Simulation summary

* scandium fluoride ScF3 (space group P-3m1): DFT (PBEsol) density 3.553 g/cc [lab value: ScF3 (Pm-3m): density = 2.5 g/cm³]
* AlBiO3 (space group R-3): PBE+D3(BJ) density 6.769 g/cc, nearest-neighbor distance averaged over all atoms 1.948 Å, cell length a 5.035 Å, c lattice constant 19.04 Å, avg. NN distance at the Al site (6 neighbors) 1.912 Å [lab value: AlBiO3 (perovskite, R3c): density = 8.201 g/cm³ (from unit-cell volume)]